* Cd3ZnSe3Te (Pm): HSE06 hybrid DFT shortest distance from Cd to its first shell of neighbours 2.660 Å, longest distance from Cd to its first shell of neighbours 2.832 Å
* Cu2CdSiSTe2Se (Cm): HSE06 hybrid DFT shortest distance from Cd to its first shell of neighbours 2.658 Å, longest distance from Cd to its first shell of neighbours 2.788 Å
* Cd3In2GaP3Se3 (Cm): HSE06 hybrid DFT shortest distance from Cd to its first shell of neighbours 2.541 Å, longest distance from Cd to its first shell of neighbours 2.668 Å
* Mg2CdSc6In3 (C2/m), +2.4% isotropic strain within the (100) plane: r2SCAN meta-GGA (remark: doubtful: two programs disagree under PBEsol) shortest distance from Cd to its first shell of neighbours 3.096 Å
* Cd3HgZn2Te6 (Cm): HSE06 hybrid DFT shortest distance from Cd to its first shell of neighbours 2.821 Å, longest distance from Cd to its first shell of neighbours 2.844 Å